Simulation summary

Ruddlesden-Popper Sr5Ti4O13 with 2 Sr replaced by Pb per 2 formula units, minimum-energy arrangement found, unstressed, space group P-1, Ruddlesden-Popper parent axes a ≤ b | GGA-PBEsol (remark: the same calculation in r2SCAN+rVV10 missed its lab check) | soft-mode frequency along a 41 cm-1 | soft-mode frequency along b 95 cm-1 | soft-mode frequency along c 60 cm-1 | soft-mode share of the ionic permittivity along a 0.64 | soft-mode share of the ionic permittivity along b 0.11 | soft-mode share of the ionic permittivity along c 0.16
Zn-substituted rutile TiO2 with interstitial hydrogen (16-f.u. supercell, 1 Zn_Ti, 2 H_i), lowest-energy config. found, stress = 0, SG P-1, ideal rutile axes a ≤ b | r²SCAN+rVV10 (remark: this method missed its lab check; the rutile cell can't hold a distortion that may lower it; functionals disagree on whether it's polar; undoped rutile TiO2 comes out much too soft) | soft-mode frequency along a 122 cm-1 | soft-mode frequency along b 65 cm-1 | soft-mode frequency along c 44 cm-1 | soft-mode share of the ionic permittivity along a 0.13 | soft-mode share of the ionic permittivity along b 0.28 | soft-mode share of the ionic permittivity along c 0.50
perovskite-type CaTiO3 in which carbon replaces 1 of the titanium atoms in 8 formula units, zero stress, P1, pseudocubic a ≤ b ≤ c | DFT-LDA (remark: the same calculation in r2SCAN+rVV10 missed its lab check; the cell is polar, so this may be a frozen ferroelectric's response) | soft-mode frequency along a 212 cm-1 | soft-mode frequency along b 125 cm-1 | soft-mode frequency along c 85 cm-1 | soft-mode share of the ionic permittivity along a 0.19 | soft-mode share of the ionic permittivity along b 0.12 | soft-mode share of the ionic permittivity along c 0.33
(111)-oriented SrTiO3/BaZrO3 perovskite superlattice, 1/1 cation-plane stacking, zero stress, P1 symmetry, pseudocubic a ≤ b ≤ c | GGA-PBEsol (remark: the same calculation in r2SCAN+rVV10 missed its lab check; its symmetry isn't settled; omits the quantum motion that keeps real SrTiO3 non-polar) | soft-mode frequency along a 32 cm-1 | soft-mode frequency along b 21 cm-1 | soft-mode frequency along c 112 cm-1 | soft-mode share of the ionic permittivity along a 0.45 | soft-mode share of the ionic permittivity along b 0.61 | soft-mode share of the ionic permittivity along c 0.31
perovskite-type SrZrO3 in which tin replaces 6 of the zirconium atoms in 8 formula units, one quasi-random atomic arrangement, vanishing stress tensor, symmetry P21/m, pseudo-cubic axes a, b, c from shortest to longest | DFT-LDA (remark: the same calculation in r2SCAN+rVV10 missed its lab check) | soft-mode frequency along a 144 cm-1 | soft-mode frequency along b 154 cm-1 | soft-mode frequency along c 154 cm-1 | soft-mode share of the ionic permittivity along a 0.21 | soft-mode share of the ionic permittivity along b 0.15 | soft-mode share of the ionic permittivity along c 0.12
perovskite SrZrO3 with 1 Zr replaced by Y and 1 O by F in a supercell of 8 formula units, most stable configuration found, fully relaxed, P1 symmetry, pseudocubic a ≤ b ≤ c | DFT-LDA (remark: the same calculation in r2SCAN+rVV10 missed its lab check; the cell is polar, so this may be a frozen ferroelectric's response) | soft-mode frequency along a 113 cm-1 | soft-mode frequency along b 155 cm-1 | soft-mode frequency along c 213 cm-1 | soft-mode share of the ionic permittivity along a 0.13 | soft-mode share of the ionic permittivity along b 0.11 | soft-mode share of the ionic permittivity along c 0.18
Ruddlesden-Popper Sr5Ti4O13 with 4 Sr replaced by Ba per 2 formula units, lowest arrangement found, stress-free, space group Fmm2, the ideal Ruddlesden-Popper cell's axes a ≤ b | r²SCAN+rVV10 (remark: this method missed its lab check; functionals disagree on how polar it is; the cell is polar, so this may be a frozen ferroelectric's response) | soft-mode frequency along a 92 cm-1 | soft-mode frequency along b 92 cm-1 | soft-mode frequency along c 209 cm-1 | soft-mode share of the ionic permittivity along a 0.42 | soft-mode share of the ionic permittivity along b 0.42 | soft-mode share of the ionic permittivity along c 0.56
perovskite-type SrHfO3 in which zinc replaces 1 of the strontium atoms in 8 formula units, σ = 0, SG Pm, a_pc ≤ b_pc ≤ c_pc | DFT-LDA (remark: the same calculation in r2SCAN+rVV10 missed its lab check) | soft-mode frequency along a 94 cm-1 | soft-mode frequency along b 186 cm-1 | soft-mode frequency along c 189 cm-1 | soft-mode share of the ionic permittivity along a 0.09 | soft-mode share of the ionic permittivity along b 0.29 | soft-mode share of the ionic permittivity along c 0.18
anatase polymorph of TiO2 with 1 In and 1 Ta incorporated substitutionally at Ti sites for every 16 formula units, zero-stress geometry in Pm, lowest-energy atomic arrangement found, directions of the perfect anatase cell, taking a ≤ b | r²SCAN+rVV10 (remark: this method missed its lab check; functionals disagree on whether it's polar) | soft-mode frequency along a 47 cm-1 | soft-mode frequency along b 102 cm-1 | soft-mode frequency along c 313 cm-1 | soft-mode share of the ionic permittivity along a 0.22 | soft-mode share of the ionic permittivity along b 0.12 | soft-mode share of the ionic permittivity along c 0.17
anatase TiO2/SnO2 (100) superlattice, 3 and 1 cation planes in turn, stress-free, space group Pmma, the ideal anatase cell's axes | r²SCAN+rVV10 (remark: this method missed its lab check) | soft-mode frequency along a 135 cm-1 | soft-mode frequency along b 47 cm-1 | soft-mode frequency along c 314 cm-1 | soft-mode share of the ionic permittivity along a 0.52 | soft-mode share of the ionic permittivity along b 0.16 | soft-mode share of the ionic permittivity along c 0.53
Ruddlesden-Popper Sr5Ti4O13 with 1 Ti replaced by Zr per 2 formula units, zero stress, C2, axes of the ideal RP cell with a ≤ b | DFT-LDA (remark: the same calculation in r2SCAN+rVV10 missed its lab check; functionals disagree on whether it's polar) | soft-mode frequency along a 40 cm-1 | soft-mode frequency along b 76 cm-1 | soft-mode frequency along c 231 cm-1 | soft-mode share of the ionic permittivity along a 0.11 | soft-mode share of the ionic permittivity along b 0.17 | soft-mode share of the ionic permittivity along c 0.27
anatase polymorph of TiO2 with 1 La and 1 P incorporated substitutionally at Ti sites for every 16 formula units, lowest-energy configuration found, zero stress, space group P1, axes of the ideal anatase cell with a ≤ b | DFT-LDA (remark: the same calculation in r2SCAN+rVV10 missed its lab check; the cell is polar, so this may be a frozen ferroelectric's response) | soft-mode frequency along a 281 cm-1 | soft-mode frequency along b 252 cm-1 | soft-mode frequency along c 303 cm-1 | soft-mode share of the ionic permittivity along a 0.14 | soft-mode share of the ionic permittivity along b 0.11 | soft-mode share of the ionic permittivity along c 0.08